| Crystal | Symmetry | System | Theory | Remark | Result |
|---|---|---|---|---|---|
| TiNb6Ga | Amm2 | W substituting for Ti, 1 in 4 | SevenNet-l3i5 (machine-learned potential) | - | ΔE_sub 0.3 eV |
| monoclinic Rb8Pt2As3P | No. 8 | - | mTASK | - | N(E) within ~0.4 eV of EF 0.773 states/eV per atom |
| BaAuAl2Ge | I4mm | Sb substituting for Ge, 1 in 5 | r²SCAN | - | ΔE_sub -0.2 eV |
| monoclinic Cs3IrF6 | No. 12 | - | SevenNet-l3i5 (machine-learned potential) | without LO-TO splitting | top zone-centre optical mode 507 cm⁻¹ |